Q: What does rev-vdW-DF2 give for adsorbed HCOOH on the iridium (211) surface already bearing 1.6 methylcyclopentadienyl groups per square nanometer (slab cell with a surface area of 1.82 nm²)?
A: The shortest bond from adsorbate O to surface Ir is 2.15 Å, the longest O-C bond length within the adsorbate is 1.30 Å, the C-H bond length within the adsorbate is 1.10 Å and the O-H bond length within the adsorbate is 1.03 Å.